transition-state theory on optB88-vdW//r2SCAN+rVV10 (no better than guessing on published processes) gives the initial uptake of dicarbonyl(cyclopentadienyl)(ethyl)ruthenium after the inhibitor bis(dimethylamino)dimethylsilane (100 Pa; a full layer wherever it stays) on clean Ru(0001) vs. SiOCH modelled as methylated a-SiO2 with 2.8 Si-CH3/nm² and 1.4 OH/nm² (precursor pressure of 10 Pa) (remark: r2SCAN+rVV10 missed its lab check on sticking probabilities; first steps on ideal surfaces, not a film's selectivity; one patch of a glass that a learned potential made; the slab may have a lower form; this approach missed its lab check on selectivity; uptake on Ru(0001) may be too high) a log10 of the uptake selectivity for Ru(0001) over SiOCH (ratio of rates) at 150 °C of 4.2, a log10 of the uptake selectivity for Ru(0001) over SiOCH (ratio of rates) at 250 °C of 2.3 and a log10 of the uptake selectivity for Ru(0001) over SiOCH (ratio of rates) at 350 °C of 1.3.